DFT results

When an O atom (neighbours Ga at 1.83 Å (which has 4 O), Ga at 1.95 Å (5 O), In at 2.08 Å (6 O); 2.68 Å from the defect) at an O vacancy holding two H (charge 0; as two H on metals; the missing O was bonded to 1 In and 2 Ga; nearest metals Ga at 1.9 Å, Ga at 2.0 Å, In at 2.5 Å, In at 3.1 Å and In at 3.3 Å) in amorphous In-Ga-O with In:Ga = 2:1 is calculated with HSE06 ΔSCF on r²SCAN geometries (remark: not checked against measurements; a learned potential made the glass), the XPS chemical shift ΔE_b of the O 1s level relative to its mean in the defect-free film is 0.01 eV.
We ran r²SCAN ΔSCF on HSE06 geometries on an O atom (bonded to 3 Hf at 2.00 to 2.22 Å; 2.8 Å from the defect's centre; 1.9 Å into the amorphous HfO2 from the interface) at an O vacancy (charge 0; 0.7 Å into the amorphous In3GaZn2O8 from the interface) in a stack of a-HfO2/a-In3GaZn2O8 stack (remark: atoms' shifts narrowly missed their lab check; one small model of the interface) and found that its O 1s BE shift (reference: mean peak position inside the amorphous HfO2, defect absent) is 0.27 eV.
We ran r²SCAN ΔSCF on an O atom (neighbours Ga at 1.84 Å (which has 4 O), Ga at 1.95 Å (3 O), Zn at 2.03 Å (4 O), Zn at 2.38 Å (5 O); 3.26 Å from the defect) at an O vacancy (charge 0; the missing O was bonded to 2 Ga and 1 Zn; nearest metals Ga at 1.5 Å, Ga at 1.5 Å, Zn at 2.3 Å, Ga at 2.9 Å and Ga at 3.3 Å) in amorphous Ga-Zn-O with Ga:Zn = 2:1 (remark: not checked against measurements; a learned potential made the glass) and found that its XPS chemical shift ΔE_b of the O 1s level relative to its mean in the defect-free film is -0.13 eV.
We ran LAK ΔSCF on r²SCAN geometries on an O atom (neighbours Ga at 1.87 Å (which has 4 O), Zn at 1.91 Å (3 O), In at 2.18 Å (5 O), In at 2.48 Å (6 O); 2.47 Å from the defect) at an O vacancy (charge +2; the missing O was bonded to 2 In, 1 Ga and 1 Zn; nearest metals In at 2.3 Å, In at 2.3 Å, Ga at 2.3 Å, Zn at 2.4 Å and Ga at 3.6 Å) in amorphous InGaZnO_x (In/Ga/Zn molar ratio 3/2/1) (remark: not checked against measurements; a learned potential made the glass; includes a lasting rearrangement of the glass; without the cell's charged background, about 0.2 eV higher per unit of positive charge) and found that its XPS chemical shift ΔE_b of the O 1s level relative to its mean in the defect-free film is 1.47 eV.
When an O atom (bonded to C, and to Ti of the surface) of intact adsorbed COS on pristine TiN(100) (adsorbed at a surface density of 0.86 × 10¹⁴ per cm²) is calculated with RPBE ΔSCF on r²SCAN+rVV10 geometries (remark: not checked against measurements), the ΔBE(O 1s) vs. O bonded to C in COS(g) (adsorbate-free surface work function Φ added) is -6.41 eV.
We ran PBEsol ΔSCF on HSE06 geometries on an O atom (bonded to 1 H at 0.98 Å and 2 Al at 1.82 to 1.91 Å; bonded to the added H; 1.8 Å into the amorphous Al2O3 from the interface) at an O vacancy with added 2 H (charge +4; 1.6 Å into the amorphous Al2O3 from the interface) in a stack of a-Al2O3/a-InGaZn4O7 stack (remark: atoms' shifts narrowly missed their lab check; one small model of the interface; includes a wider rearrangement of the stack; atoms move off their sites; the passivant doesn't stay bonded at the defect) and found that its O 1s BE shift (reference: mean peak position inside the amorphous Al2O3, defect absent) is 2.92 eV, its O 1s initial-state shift with respect to the average binding energy in the interior of the amorphous Al2O3 without the defect is 2.71 eV and its total minus initial-state O 1s BE shift, both measured from the mean line inside the amorphous Al2O3 with the defect absent is 0.21 eV.
We ran PBEsol ΔSCF on HSE06 geometries on an O atom (bonded to 1 W at 1.82 Å, 1 Ga at 1.94 Å and 1 In at 2.40 Å; bonded to the added W; 2.5 Å into the amorphous InGaZnO4 from the interface) at W on Ga's site with added F (charge +2; at the interface) in a stack of a-Al2O3/a-InGaZnO4 stack (remark: atoms' shifts narrowly missed their lab check; one small model of the interface; includes a wider rearrangement of the stack; atoms move off their sites) and found that its ΔE_B(O 1s) relative to the same atom in the defect-free system is 1.43 eV, its initial-state contribution to the O 1s core-level shift relative to the same atom without the defect is 1.27 eV and its core-hole screening contribution to the O 1s shift with respect to the same atom in the absence of the defect is 0.16 eV.
We ran PBEsol ΔSCF on r²SCAN+rVV10 geometries on an O atom (in Cl3HMoO2; bonded to O and Mo) of the adsorbed product of the step O-MoCl4* + H2O2 → O-MoCl3(OOH)* + HCl (earlier: MoCl5 binds at O-H and loses Cl as HCl) on α-cristobalite SiO2 (101) with silanol number α_OH = 4.9 nm⁻² (single silanols) (adsorbed at a surface density of 0.61 × 10¹⁴ per cm²) (remark: not checked against measurements; the product may have lower forms; less sure, as electrons probably drifted into a level that the hole pulls down) and found that its O 1s BE shift (ref. O bound to H and O in H2O2 gas) is -1.72 eV.
We ran PBEsol ΔSCF on r²SCAN geometries on Ge on Ga's site next to interstitial H in beta-Ga2O3 [C2/m] (charge 0, on the Ga site with 4 O at 1.84 to 1.87 Å, atom: O with 1 Ge at 1.85 Å and 2 Ga at 1.87 to 2.03 Å, 1.9 Å from the defect) (remark: such values missed their lab check) and found that its ΔE_B(O 1s) relative to the same site in the perfect lattice is 0.19 eV and its O 1s core-level binding energy shift relative to the average over O sites in the perfect crystal is 0.30 eV.
When an O atom (of a hydroxyl; neighbours Ga at 1.87 Å (which has 4 O), Zn at 2.28 Å (3 O), In at 2.41 Å (6 O); H at 0.973 Å; 0.97 Å from the defect) at interstitial H (charge -1; as a hydroxyl; nearest metals Zn at 2.2 Å, Ga at 2.2 Å, In at 2.7 Å, Zn at 2.8 Å and Ga at 3.1 Å) in amorphous InGaZnO_x (In/Ga/Zn molar ratio 1/2/1) is calculated with HSE06 ΔSCF on r²SCAN geometries (remark: a learned potential made the glass; metals trap two of the electrons, and in HSE06 such forms are almost never as stable as charge +1; without the cell's charged background, about 0.2 eV higher per unit of positive charge), the XPS chemical shift ΔE_b of the O 1s level relative to its mean in the defect-free film is 1.24 eV.
When Si on Al's site next to a vacancy of La in rhombohedral LaAlO3 [R-3c] (charge -2, atom: O with 1 Si at 1.79 Å, 1 Al at 1.96 Å and 3 La at 2.52 to 2.75 Å, 1.8 Å from the defect) is calculated with r²SCAN ΔSCF (remark: such values missed their lab check), the binding-energy shift of the O 1s photoemission peak from its position in the defect-free material is 0.07 eV, the initial-state O 1s binding-energy shift with respect to the pristine crystal is -0.02 eV and the final-state term of the O 1s CLS (referenced to the defect-free bulk) is 0.09 eV.
When an O atom (in Cl2MoO2; bonded to Mo, and to 2 Ti of the surface) of reacted MoO2Cl2 (turned into Cl2FMoO2 (with F from the slab, on F and Ti)) on anatase TiO2(101) fluorinated to 5.2 terminal and 5.2 bridging F per nm² (adsorbed at a surface density of 0.86 × 10¹⁴ per cm²) is calculated with r²SCAN ΔSCF on r²SCAN+rVV10 geometries (remark: not checked against measurements; other products may be lower), the O 1s binding energy minus that of O bonded to Mo in gaseous MoO2Cl2 is -0.92 eV, the initial-state term of ΔE_B(O 1s) relative to O attached to Mo in MoO2Cl2 gas is 0.82 eV and the final-state term of ΔBE(O 1s) vs. gas-phase MoO2Cl2 (reference O bonded to Mo) is -1.74 eV.